- monoclinic AuCu5Sn6 (C2/m), +3% biaxial strain parallel to (010): BLYP density of states within about 0.4 eV of the Fermi level 0.392 states/eV per atom
- cubic ZnNi2O4 (Fd-3m), -2% biaxial strain parallel to (111): GGA-PBEsol density of states within about 0.4 eV of the Fermi level 0.528 states/eV per atom, spin polarisation near the Fermi level 79.05 %, largest spin moment on one atom 0.802 μB, energy relative to the unstrained cell 7.651 meV/atom, mean in-plane stress, positive in tension -6.104 GPa
- H3Cu2O3Cl (R-3m): rSCAN density of states within about 0.4 eV of the Fermi level 0.415 states/eV per atom
- rhombohedral CuAl5 (R-3c), cell parameters taken from MoAl5: LDA density of states within about 0.4 eV of the Fermi level 0.409 states/eV per atom
- orthorhombic TiV3O8 (Pmm2): r²SCAN (remark: doubtful: the cells may differ in a second way, such as a distortion that only some of them made, so their differences needn't come from the stated change) density of states within about 0.4 eV of the Fermi level 0.358 states/eV per atom, spin polarisation near the Fermi level 99.76 %
- hexagonal Mo2CoNiP2 (P-62m), applied [0001]–[1-100] shear of +1.5%: GGA-PBE (remark: doubtful: the average over energy may be far from the value at the Fermi level itself, and can even change the other way) density of states within about 0.4 eV of the Fermi level 0.636 states/eV per atom
- cubic Fe3AlH (Pm-3m), FM ordering: GGA-PBEsol density of states within about 0.4 eV of the Fermi level 0.770 states/eV per atom, spin polarisation near the Fermi level -63.59 %, largest spin moment on one atom 2.062 μB
- monoclinic Cu6SbAsS8 (Pm), -1.2% biaxial strain parallel to (100): LDA density of states within about 0.4 eV of the Fermi level 0.320 states/eV per atom
- hexagonal MgRh6P4 (P-6m2), +2% biaxial strain parallel to (0001): LDA density of states within about 0.4 eV of the Fermi level 0.461 states/eV per atom
- orthorhombic ordered Ni2Ge0.75Si0.25 (Pmm2), uniaxial [010] strain of +1.5%, laterally clamped: r²SCAN density of states within about 0.4 eV of the Fermi level 0.538 states/eV per atom, energy relative to the unstrained cell 2.345 meV/atom, uniaxial stress, positive in tension 4.387 GPa
- orthorhombic ZnMnTe2 (Pmmm), cell parameters taken from CdMnTe2: GGA-PBE density of states within about 0.4 eV of the Fermi level 0.284 states/eV per atom, largest spin moment on one atom 4.085 μB
- monoclinic ordered SnS1.25Te0.75 (Cm), +3% biaxial strain parallel to (100): LDA density of states within about 0.4 eV of the Fermi level 0.265 states/eV per atom
- B2 MnAu: SCAN density of states within about 0.4 eV of the Fermi level 0.416 states/eV per atom, largest spin moment on one atom 4.182 μB; vs observed: MnAu (phase not stated): ordered moment = 4.6 μB (for Mn, neutron diffraction)
- orthorhombic MnCoNi2 (Pmmm), -3% uniaxial deformation along [001]: GGA-PBE density of states within about 0.4 eV of the Fermi level 1.264 states/eV per atom, largest spin moment on one atom 3.024 μB, energy relative to the unstrained cell 8.820 meV/atom, uniaxial stress, positive in tension -8.647 GPa
- RhCo3Ni4Al8 (P4/mmm), +1.5% shear strain between [110] and [001]: GGA-PBEsol density of states within about 0.4 eV of the Fermi level 0.505 states/eV per atom
- orthorhombic NbTiO4 (Pmn2_1), cell parameters taken from NbWO4: GGA-PBEsol density of states within about 0.4 eV of the Fermi level 0.245 states/eV per atom
- rhombohedral Ti6NbN7 (R-3m), 6 GPa: r²SCAN density of states within about 0.4 eV of the Fermi level 0.404 states/eV per atom
- rhombohedral Sn6GePb9 (R3m): RPBE density of states within about 0.4 eV of the Fermi level 0.293 states/eV per atom
- Ag2Ga2Se3Te (P3m1): rev-vdW-DF2 density of states within about 0.4 eV of the Fermi level 0.551 states/eV per atom
- rhombohedral Li8VO6 (R-3): GGA-PBEsol (remark: doubtful) density of states within about 0.4 eV of the Fermi level 0.241 states/eV per atom, spin polarisation near the Fermi level 99.58 %
- Hf6TaNbC8 (C2/m): r²SCAN density of states within about 0.4 eV of the Fermi level 0.201 states/eV per atom
- RuW2NbO8 (Cmmm), at 3 GPa: GGA-PBEsol (remark: doubtful) density of states within about 0.4 eV of the Fermi level 0.310 states/eV per atom
- TiTaNbCo9 (P4mm), +2% biaxial strain in the (001) plane: MS2 density of states within about 0.4 eV of the Fermi level 0.652 states/eV per atom, energy relative to the unstrained cell 11.89 meV/atom, mean in-plane stress, positive in tension 8.014 GPa
- monoclinic CuIn2Al3O8 (Cm): r²SCAN (remark: doubtful) density of states within about 0.4 eV of the Fermi level 0.096 states/eV per atom
- rhombohedral Ti3Mo3Co7 (R3m), +0.75% biaxial strain parallel to (11-20): r2SCAN+rVV10 density of states within about 0.4 eV of the Fermi level 1.284 states/eV per atom, energy relative to the unstrained cell 1.982 meV/atom, mean in-plane stress, positive in tension 3.313 GPa
- trigonal InBiSe (P3m1): GGA-PBEsol density of states within about 0.4 eV of the Fermi level 0.541 states/eV per atom
- monoclinic Hf4Zr2CN5 (Cm): rSCAN density of states within about 0.4 eV of the Fermi level 0.266 states/eV per atom
- monoclinic Mg10TlGa (C2): PBE+D3 density of states within about 0.4 eV of the Fermi level 0.395 states/eV per atom
- monoclinic NbSnBi (Cc): GGA-PBE density of states within about 0.4 eV of the Fermi level 0.461 states/eV per atom
- cubic Sb (Pm-3m), relaxed from R-3m: vdW-DF density of states within about 0.4 eV of the Fermi level 0.559 states/eV per atom
- monoclinic TiHf2NbO8 (P2), +1.5% uniaxial deformation along [010]: GGA-PBEsol (remark: doubtful: the average over energy may be far from the value at the Fermi level itself, and can even change the other way) density of states within about 0.4 eV of the Fermi level 0.326 states/eV per atom, spin polarisation near the Fermi level 52.67 %
- MoReSn2S8 (P3m1), -3% biaxial strain in the (0001) plane, other dimensions held: GGA-PBE density of states within about 0.4 eV of the Fermi level 0.296 states/eV per atom